Calculated properties

Na4Fe5O10 in P1 by r2SCAN+U => theoretical least direct gap 0.64 eV
Na4NiPtP4 in C2/m by HSE06 => theoretical least direct gap 0.78 eV
CsCoFeO₄ in C2, #5 by r2SCAN+U => theoretical least direct gap 1.72 eV
RaPtI₆ in C2/c, #15 by HSE06 => theoretical least direct gap 1.55 eV
Rb₂Mn₂OSe₂ in I4/mmm, #139 by r2SCAN => theoretical least direct gap 1.94 eV
silver dichloride in P4₂/m, #84 by HSE06 => theoretical least direct gap 1.72 eV, density 3.07 g/cm³
Rb₃ScCl₆ in Fm3̄m, #225 by HSE06 => theoretical least direct gap 5.75 eV
ilmenite NaBiO3 in R-3 by HSE06 => theoretical least direct gap 2.77 eV
ordered Rb₀.₅K₀.₅Si in C2/c, #15, nonmagnetic calculation by r2SCAN => theoretical least direct gap 1.72 eV
RbMn2AsS in Pnma by HSE06 => theoretical least direct gap 2.26 eV
La₃NF₆ in Imm2, #44 by HSE06 => theoretical least direct gap 4.17 eV
lead selenide in P4/m, #83 by HSE06 => theoretical least direct gap 0.52 eV; vs experiment: PbSe (rocksalt, Fm-3m): smallest direct gap = 0.29 eV (300 K, direct)
RbKBr2 in Fm-3m by r2SCAN0 => theoretical least direct gap 6.57 eV, density 3.55 g/cm³, energy above competing phases 45 meV/atom
K₂Na₂ZnAs₂ in R3̄m, #166 by HSE06 => theoretical least direct gap 1.26 eV
BiCu₂TeBr₃ in P3m1, #156 by HSEsol => theoretical least direct gap 0.86 eV, theoretical band gap with spin-orbit coupling 0.07 eV, density 6.02 g/cm³, energy above competing phases 50 meV/atom
Mn₂GeTe₃ in Pmn2₁, #31 by HSE06 => theoretical least direct gap 1.21 eV
potassium phosphide in P6₃/mmc, #194 by HSE06 => theoretical least direct gap 0.95 eV
CuFe4S4 in Pmm2 by HSE06 => theoretical least direct gap 0.56 eV
In2WO6 in P21212 by HSE06 => theoretical least direct gap 4.14 eV
yttrium scandate in R32, #155 by r2SCAN => theoretical least direct gap 4.99 eV
LaBi₂Te₂F₂ in R3̄m, #166 by HSE06 => theoretical least direct gap 0.88 eV
CdSbO₂Cl in P2₁/c, #14 by r2SCAN => theoretical least direct gap 2.42 eV
ReO3-type iron(III) fluoride in Pm3̄m, #221 by PBE => theoretical least direct gap 1.87 eV
SrLu₂O(BO₃)₂ in Amm2, #38 by r2SCAN => theoretical least direct gap 4.56 eV
Ba₂ClF₃ in P4/nmm, #129 by PBEsol => theoretical least direct gap 5.60 eV
Ca₄MnO₅ in P4/nmm, #129 by r2SCAN+U => theoretical least direct gap 2.97 eV
Cr₂VF₆ in P2₁/c, #14 by r2SCAN+U => theoretical least direct gap 1.87 eV
ordered Cs₀.₅Na₀.₅Sn in C2/c, #15 by HSE06 => theoretical least direct gap 1.16 eV, theoretical band gap with spin-orbit coupling 1.08 eV
double perovskite Ba₂FeWO₆ in Fm3̄m, #225 by HSE06 => theoretical least direct gap 1.99 eV, density 7.52 g/cm³
LiVF₃ in R3̄, #148 by HSE06 => theoretical least direct gap 4.42 eV, density 3.47 g/cm³
MgSiF6 in P312 by HSE06 => theoretical least direct gap 10.25 eV, density 2.11 g/cm³, energy above competing phases 84 meV/atom
wurtzite magnesium telluride by HSE06 => theoretical least direct gap 3.30 eV, theoretical band gap with spin-orbit coupling 3.02 eV, density 3.73 g/cm³, energy above competing phases -506 meV/atom; vs experiment: band gap = 3.49 eV (β, wurtzite, direct), density = 3.86 g/cm³ (wurtzite, calculated density)